r2SCAN gives half-Heusler DyNiSb a net magnetic moment μ of 1.7 μ_B/atom. PBEsol predicts that monoclinic ordered Hf0.5Zr0.5WN2O2 (space group Cm, monoclinic) has a mass density of 7.618 g/cm3, a mean nearest-neighbor separation of 1.936 Å, a cell parameter a of 13.12 Å, a cell length b of 3.896 Å, a unit-cell edge length c of 6.757 Å and a β (conventional cell) of 107.1 degrees. LDA predicts that monoclinic Sc3AlIn2N6 (space group C2/m, monoclinic) (remark: doubtful) has an electron effective mass m* of 0.28 m₀. r2SCAN predicts that monoclinic Pb3ZrTiSnO9 (space group Pm, monoclinic) (remark: doubtful) has a hole effective mass (harmonic mean over directions) of 0.803 m₀. PBE predicts that Ge substituting for Al (site 5 of 5) in WMoAl10 (space group P312) (1 in 40) has an average DOS within approximately ±0.4 eV of the Fermi level of 0.209 states/eV per atom. PBE+D3(BJ) predicts that a neutral H interstitial in HfTiSe4 (space group P-3m1) (24-atom cell) (remark: doubtful) has an average DOS within approximately ±0.4 eV of the Fermi level of 0.281 states/eV per atom. PBE predicts that the point defect Cd_{Y} in trigonal LaYO3 (lanthanum yttrium oxide) (space group P3m1, trigonal) (1-in-6 replacement) (remark: doubtful: a missing or small moment may come from starting with too little spin, or none) has a net spin magnetization integrated over the cell of 0.000 μ_B and a largest atomic spin magnetic moment of 0.000 μ_B. PBE gives the point defect In_{Ge} (4-fold site) in orthorhombic CaBe2Ge2 (space group Cmme, orthorhombic) (1-in-12 replacement) an average DOS within approximately ±0.4 eV of the Fermi level of 0.162 states/eV per atom.